Compound & Symmetry & Theory & Result \\
\hline
TiSn$_{3}$O$_{8}$ & Immm & r²SCAN & per cent change in a-axis length for a unit-cell volume change of 1 per cent 0.19; per cent change in b-axis length for a unit-cell volume change of 1 per cent 0.40; axial strain ε$_{c}$ (%) at a volume strain of 1% 0.41 \\
CaTiN$_{2}$ & Pmmn & r²SCAN & per cent change in a-axis length for a unit-cell volume change of 1 per cent 0.81; per cent change in b-axis length for a unit-cell volume change of 1 per cent -0.13; axial strain ε$_{c}$ (%) at a volume strain of 1% 0.32 \\
HfGeTe & P4/nmm & r2SCAN+rVV10 & per cent change in a-axis length for a unit-cell volume change of 1 per cent 0.30; axial strain ε$_{c}$ (%) at a volume strain of 1% 0.41 \\
CdSb2 & I4122 & r2SCAN+rVV10 & per cent change in a-axis length for a unit-cell volume change of 1 per cent 0.40; axial strain ε$_{c}$ (%) at a volume strain of 1% 0.19 \\